{"formula": "ordered Rb0.5K1.5S", "sg": "R3m", "xc": "DFT-r2SCAN", "calculated VBM–CBM gap [eV]": 2.57}
{"formula": "GaK2NaP2", "sg": "Ibam", "xc": "DFT-HSE06", "calculated VBM–CBM gap [eV]": 2.26}